DFT results

formula  space group  system  functional  remark  result
ZrB2  P6/mmm  Mg migration by the vacancy mechanism, on Zr's site, paired with a vacancy of Zr  optB86b-vdW on r2SCAN geometries  the same calculation in r2SCAN missed its lab check; may not be converged with the cell's size  activation energy of diffusion at a fixed vacancy concentration 5.50 eV
a Si vacancy near the interface of HfO2/SiO2 on Si(001)  -  1.7 Å into the Si from interface 1, the upper (001) face of Si against SiO2, at a site bonded to 4 Si, Fermi level at the VBM of Si, against Si  r2SCAN  one site in one model; a nearby site is lower; a lower state of another sort isn't counted; the defect moves or rebonds away from this site; includes a wider rearrangement of the stack; not checked against measurements  E^f (q = +1) 3.35 eV